{"compound": "hydroxylated monoclinic HfO2 (-111) facet with 2.3 terminal OH and 2.3 μ-OH groups per nm²", "system": "surface Hf atom (bonded to 6 O, and to I of the adsorbate; 1.5 Å below the adsorbate-free surface's top heavy atom) beside the adsorbed product of the step O-HfI3* + H2O → O-HfI2(OH)* + HI (earlier: HfI4 binds at O-H and loses I as HI), adsorbed at a surface density of 0.76 × 10¹⁴ per cm²", "method": "r2SCAN+rVV10", "remark": "the product may have lower forms", "shortest Hf–O bond [angstrom]": 2.05, "max. Hf-O bond distance [angstrom]": 2.37, "substrate–adsorbate bond distance d(Hf–I) [angstrom]": 3.11}